Computed values

According to PBEsol, LaPtGe2Al in I4mm (on the lattice of LaPtGe2Si) has a lowest optical phonon at the zone centre (negative if imaginary) of 77.48 cm⁻¹.
At the PBEsol level, Cu2PbGeCl6 in R-3 shows a lowest optical phonon at the zone centre (negative if imaginary) of 17.79 cm⁻¹, a mean electronic relative permittivity of 5.361 and a long-wavelength refractive index (mean over directions) of 2.315.
At the HSE06+D3(BJ) level, H4SnN2F2 in C2/m shows a lowest optical phonon at the zone centre (negative if imaginary) of 123.3 cm⁻¹.
At the PBEsol level, Sr2TeCl2 in P-3m1 shows a lowest optical phonon at the zone centre (negative if imaginary) of 80.90 cm⁻¹, a mean electronic relative permittivity of 4.195, a mean lattice thermal conductivity at 300 K of 2.511 W/(m K), a lattice thermal conductivity across the c axis at 300 K of 2.461 W/(m K), a lattice thermal conductivity along the c axis at 300 K of 2.610 W/(m K) and a mean lattice thermal conductivity at 300 K with a single isotope of each element of 2.528 W/(m K).